First-principles data

formula & space group & system & method & remark & result \\
\hline
InGaZnO4 & P2/m & Al on Zn's site next to a vacancy of Zn, Ga and Zn ordered in rows, charge 0, spin 1/2, about C1 symmetry, nucleus: O with 1 Ga at 1.90 Å and 1 Zn at 2.00 Å, with the most spin & DD-PBE0 on HSE06 geometries & this charge is never the stable one & isotropic part of the ¹⁷O hyperfine tensor -45.4 MHz; b(¹⁷O) in A∥ = a + 2b -126 MHz; e²qQ/h for ¹⁷O -13.5 MHz; site spin magnetisation (Voronoi-cell integration) 0.838 electrons \\
hydroxylated tetragonal SrTiO3(001), SrO-ended, with 3.3 OH that bridge two Sr and 3.3 lattice OH per nm² & - & etch step *Sr + *OH + HCl(g) → *Sr-Cl + H2O(g) (HCl turning OH into H2O, with its Cl going to Sr), simulation cell with a 1.21 nm² cross-section parallel to the surface & rev-vdW-DF2//r²SCAN+rVV10 & not checked against measurements; a better way to the gas may need less; the surface is metastable, as it has a lower form & desorption energy (E$_{des}$) of the gas-phase product 1.13 eV \\
hydroxylated monoclinic HfO$_{2}$(001) with 7.6 bridging OH/nm² & - & reaction O-H* + Ti(OiPr)4 → O-Ti(OiPr)3* + iPrOH (first ligand exchange), cell cross-section 1.06 nm² parallel to the surface & r²SCAN+rVV10 & crowded by its periodic images & ΔZPE‡ (transition state minus adsorbed state) -0.12 eV; ΔZPE of the transition state relative to the separated reactants -0.11 eV \\
reaction MoCp(CO)2(NO)* → MoCp(CO)(NO)* + CO* on Mo(321) & - & - & RPBE//rev-vdW-DF2 & the barrier may be too low, as DFT didn't follow the whole path; it probably has a faster way to split & activation barrier relative to the adsorbed reactant 0.47 eV; E$_{TS}$ relative to the gas-phase reactant -2.80 eV \\
gas-phase dissociative electron attachment e⁻ + Si(iBu)Cl3 → SiCl3 + iBu⁻ & - & - & B2GP-PLYP-D3(BJ)//ωB97X-D3(BJ) & not checked against measurements & E$_{th}$ (thermochemical, 0 K) 3.85 eV \\
amorphous Al$_{2}$O$_{3}$ with 7.2 OH/nm² & - & Mo(CO)6 adsorbed on a full inhibitor layer of isopropanol (bound by iPrOH + OH* → C3H7O* + H2O; 3.6 per nm²), less one molecule per cell,, cell footprint 1.11 nm² & optB88-vdW//r²SCAN+rVV10 & not checked against measurements; one patch of a glass that a learned potential made; the slab has a lower form & E$_{ads}$ of the molecule (negative = bound) -0.84 eV \\
Ruddlesden-Popper Sr5Ti4O13 & - & (001) film clamped to the lattice of SrMoO3, space group Cmc21, the ideal Ruddlesden-Popper cell's axes a ≤ b & DFT-PBEsol & the same calculation in r2SCAN+rVV10 missed its lab check; the cell is polar, so this may be a frozen ferroelectric's response; r2SCAN+rVV10 missed a lab check of how strain shifts anatase's soft mode & soft-mode frequency ω$_{s}$ in the a direction 56 cm-1; soft-mode frequency (E ∥ b) 56 cm-1; frequency of the soft mode polarized along c 167 cm-1; soft-mode share of the a-axis lattice permittivity 0.12; Δε$_{soft}$/ε$_{ion}$ along b 0.12; fractional soft-mode contribution to ε$_{ion}$ along c 0.12 \\
gas-phase ion-pair dissociation e⁻ + CuF(NH$_{2}$) → Cu(NH$_{2}$)⁺ + F⁻ + e⁻ & - & - & PBE0-D3(BJ)//ωB97X-D3(BJ) & not checked against measurements; the double hybrid and the other functionals disagree & E$_{th}$ (thermochemical, 0 K) 8.91 eV \\